DFT results

Formula & Symmetry & System & Method & Remark & Result \\
\hline
fluorinated monoclinic HfO2(001), with 7.6 bridging F per nm² & - & N atom (bonded to N, and to Hf of the surface) of intact adsorbed N2, coverage 0.95 per nm² & PBEsol ΔSCF on r2SCAN+rVV10 geometries & its lab check passed, but had no case like this; one of several forms of this termination; the surface is metastable, as it has a lower form; less sure, as electrons probably drifted into a level that the hole pulls down & E$_{B}$(N 1s) (adsorbate-free surface E$_{vac}$ = 0, calibrated to one experimental line) 408.49 eV \\
the reaction CH3C(CH2)NCHCHN* → CH2C(CH2)NCHCHN* + H* on Al-terminated NiAl(100) & - & - & RPBE//rev-vdW-DF2 & - & barrier height from the adsorbed reactant to the transition state 1.10 eV \\
N5 Ta4 & I4/m, No. 87 & Na at an interstitial site & r2SCAN meta-GGA & - & Na Bader charge 0.82 e; μ(Na) 0 μ_B; relaxation volume 5.4 Å^3; minimum Na-N distance 2.21 angstrom \\
amorphous-phase WO$_{3}$ & - & reaction W-O + H2S → W-SH + H-O of one molecule with one W-O bond, at one 1.7 Å bond picked for a low transition state, with the attacked W bonded to 4 O, and the leaving O to 1 W & r2SCAN+rVV10 & this method missed its lab check on reaction energies; a learned potential made the glass; other bonds change too; its cells are open ones, with large voids; the search is unsure in glasses with a metal; the attacked bond doesn't fully break & energy change on reaction, starting from the free gas and the gas-free glass (negative when favoured) -1.06 eV \\
amorphous Ga2O3 & - & Ga atom (bonded to 4 O; to 5 O without the defect; 2.51 Å from the defect) at an O vacancy (charge 0; the missing O was bonded to 3 Ga; nearest metals Ga at 1.4 Å, Ga at 1.7 Å, Ga at 2.5 Å, Ga at 3.3 Å and Ga at 3.4 Å) & r2SCAN meta-GGA & such values missed their lab check; a learned potential made the glass & ⁷¹Ga quadrupolar coupling constant C_Q 14.6 MHz; electric field gradient asymmetry parameter 0.69 \\
H$_{3}$O⁺-assisted hydrolysis of GeH(OH)$_{2}$–SiH$_{3}$ (a cluster mimicking SiGe) at the Ge–Si bond in water & - & dissociative reaction path, 1 M etchant, 3 added explicit waters & LC-ωPBE-D3(BJ)/SMD//B3LYP-D4 & this method missed its lab check; no saddle was found, so a constrained structure stands in for it; probably too high, as the hydronium must stay beside the bond & Gibbs energy of the Ge–O bond-forming transition state (TS2) at 25 °C measured from the reactants at infinite separation 154.4 kJ/mol \\
In-Ga-O in the amorphous phase (In:Ga at. ratio 1:2) & - & O atom (bonded to 2 In and 2 Ga; to 1 In and 2 Ga without the defect; 2.49 Å from the defect) at an O vacancy (charge 0; the missing O was bonded to 3 Ga; nearest metals Ga at 1.4 Å, Ga at 1.6 Å, Ga at 2.3 Å, In at 3.2 Å and In at 3.7 Å) & LAK on r2SCAN geometries & such values missed their lab check; a learned potential made the glass; includes a lasting rearrangement of the glass & ¹⁷O quadrupole coupling constant (C_Q) 2.69 MHz \\
zinc-blende SiGe & F-43m, No. 216 & pair made of a B-for-Ge substitution and a Si vacancy defect, an ordered alloy, charge +1, C3v symmetry, local vibrational mode: the 3rd highest of 4, in a phonon gap & PBEsol at r2SCAN's lattice & its lab check passed, but had no case like this & ω$_{harm}$ (64-site cell, 1 k-point) 271 cm⁻¹ \\
H-Ge(111) surface with each top Ge atom singly terminated & - & etch step Cl2(g) → Cl (on a further Ge) + Cl (on the site's neighbour Ge), with the surface's Ge-Ge and Ge-Ge parted, and Ge-H formed (the first reaction of Cl2 near the Ge-Ge back bond of (*Ge)3GeH), supercell cross-section 1.25 nm² & r2SCAN+rVV10 & - & TS bond distance of the Cl–Cl bond cleaved in the reaction 2.55 angstrom \\
antipolar orthorhombic (Pbca) HfO$_{2}$ doped with 6.25 cat.% Gd, charge-compensated by oxygen vacancies on 1.56% of the O sites & - & epitaxially strained to the (111) plane of the polar phase at 0% biaxial strain, in its own lowest-energy orientation, single Hf$_{30}$Gd$_{2}$O$_{63}$ SQS & r2SCAN meta-GGA & not checked against measurements & relative energy with respect to the ferroelectric Pca2_1 film -12.9 meV per formula unit \\
Ni atom inserted into amorphous SrTiO$_{3}$ & - & +2 charge state, average over supercells & HSE06 on r2SCAN geometries & not checked against measurements; a learned potential made the glass & effective migration barrier over 10 Å, measured from the lowest site 2.20 eV \\
4H-SiC & P63mc & Tc on Si's site, 4H polytype, charge +1, spin 1, on the quasi-cubic site of Si, about C3v symmetry, nucleus: C with 4 Si at 1.88 to 1.89 Å, 4.81 Å from the atom with the most spin, mean of 3 alike & HSE06 hybrid DFT & - & A(¹³C) principal value (smallest in magnitude) 0.73 MHz; ¹³C hyperfine principal value A$_{2}$ (intermediate in magnitude) 0.76 MHz; largest-magnitude principal value of the ¹³C hyperfine tensor 1.83 MHz; core spin-polarisation contribution to the ¹³C Fermi contact term -0.19 MHz \\